First-principles data

O_i near the a-HfO₂/a-InGaZn₄O₇ interface, within amorphous HfO₂, 0.1 Å off interface 2, attached to 1 O in charge state q = +2, to 2 Hf and 1 In in charge state q = -2 by HSE06 (remark: one site in one model; the glass itself may hold the carrier; this method missed its lab check; includes rebonding) → vertical level above valence band of amorphous InGaZn4O7 (charge +2 to +1) 2.94 eV, relaxation energy after the vertical transition (charge +2 to +1) 1.99 eV, mass-weighted displacement ΔQ between the charge states (+2/+1) 6.7 amu^½ Å